Computed values

According to r2SCAN, NaCoHfS3 (No. 11) has a spin-wave bandwidth of 90 meV.